formula  symmetry  method  formation energy [eV/atom]
V3O4  C2/c  r2SCAN+U  -2.34
MnFeGa2Rh4O12  Pmm2  r2SCAN+U  -1.47
Rh2Si3Bi  P2/m  r²SCAN  -0.49
Li3InP2  I-42d  r²SCAN  -0.71